DFT results

Within HSE06, CaZnCo₂F₈ (Cmmm, no. 65) is found to have a largest absolute integrated magnetization in any Co atomic sphere of 2.65 μ_B.